Calculated properties

compound & symmetry & method & calculated direct band gap [eV] \\
\hline
sodium pyrosilicate & P-1, triclinic & hybrid DFT (HSE06) & 5.31 \\